Calculated properties

Compound, Symmetry, Functional, Energy of formation [eV/atom]
K3LiTh2O6, C2/m, r2SCAN, -2.8